First-principles data

Crystal	Space group	Functional	Remark	Result
monoclinic MgSnVO₃F₃	P2₁	r2SCANh	the magnetic order is undecided	maximum local moment m_max 1.49 μ_B; saturation magnetization 0.23 T; FM stabilisation energy against the most favourable competing order 0.0 meV per magnetic atom
orthorhombic BiCoRh₂O₅	Cmcm	r2SCAN+U	-	maximum local moment m_max 2.48 μ_B; saturation magnetization 0.23 T; unsigned degree of spin polarisation at EF 84 %; FM stabilisation energy against the most favourable competing order 7 meV per magnetic atom
triclinic NaCa₃Gd₄Ti₃Ta₄NbO₂₈	P1	r2SCAN	-	maximum local moment m_max 6.81 μ_B; saturation magnetization 0.00 T; FM stabilisation energy against the most favourable competing order -2 meV per magnetic atom
cubic YMn₂H₆	F-43m	r2SCAN	-	maximum local moment m_max 4.17 μ_B; saturation magnetization 0.00 T; FM stabilisation energy against the most favourable competing order -26.4 meV per magnetic atom